DFT results

Compound & System & Theory & Remark & Segregation energy from a substitutional site in bulk Mo (negative if bound) (most stable site) [eV] \\
\hline
W at the (530)[001] Σ17 symmetric tilt GB in bcc Mo & A = 0.87 nm² per solute & RPBE & the same calculation in r2SCAN missed its lab check & 0.03 \\
W at the coincidence interface of Mo(110) with N-terminated TiN(111) & one solute atom per 0.98 nm², matched at 14:13 surface cells, rotated by 0.8°, TiN strained by 0.2% and -2.7% & RPBE & not checked against measurements; an idealized interface, with no sites tried inside the TiN & 0.01 \\
Ta at the Mo(110)/α-quartz SiO$_{2}$(0001) coincidence interface with O-terminated SiO$_{2}$ & area per solute 1.19 nm², supercell with 17:6 surface cells, rotation angle 4.7°, in-plane strains in SiO$_{2}$ of -0.9% and -4.3% & r²SCAN & not checked against measurements; an idealized interface, with no sites tried inside the SiO2; the partner has distorted & -0.44 \\
Ta-segregated Mo(110)/3C-SiC(111) coincidence interface, Si-terminated & area per solute 0.84 nm², supercell with 6:5 surface cells, rotation angle 19.5°, in-plane strains in SiC of 2.3% and 0.2% & r²SCAN & not checked against measurements; an idealized interface, with no sites tried inside the SiC & -0.10 \\